[r2SCAN+rVV10] triclinic niobium trisulphide(001) surface, outermost layer 2 S, subsurface 2 S and Nb: cleavage energy Ecl = 21.4 meV/Å², mean of the two principal surface stresses (tension positive) = 0.0 N/m
[r2SCAN+rVV10] BaSr3Ir(001) surface (No. 4), outermost layer BaSr, subsurface Ir: cleavage energy Ecl = 43.0 meV/Å², mean of the two principal surface stresses (tension positive) = 0.2 N/m
[r2SCAN+rVV10] huangite (CaAl6(SO4)4(OH)12), (0001) surface, outermost layer O (out of 4 O), subsurface S, 3 O (out of 4 O) and 3 H: cleavage energy Ecl = 52.9 meV/Å², bulk CBM minus lowest unoccupied surface-state energy = 0.15 eV, mean of the two principal surface stresses (tension positive) = 0.0 N/m
[r2SCAN+rVV10] Mn2NbSe6 (C2/m), (20-1) surface, ending in 2 Se over Se: cleavage energy Ecl = 23.5 meV/Å², mean of the two principal surface stresses (tension positive) = 0.2 N/m
[r2SCAN+rVV10] SrMgN (Cmcm), (010) surface, ending in Sr over N: cleavage energy Ecl = 52.3 meV/Å², mean of the two principal surface stresses (tension positive) = 0.0 N/m
[r2SCAN+rVV10] hexagonal zinc thioindate(0001) surface (No. 164), outermost layer S, subsurface In: cleavage energy Ecl = 16.6 meV/Å², mean of the two principal surface stresses (tension positive) = 0.2 N/m
[r2SCAN+rVV10] vulcanite cupric telluride(001) surface (No. 59), outermost layer Te, subsurface Cu: cleavage energy Ecl = 22.6 meV/Å², mean of the two principal surface stresses (tension positive) = 0.1 N/m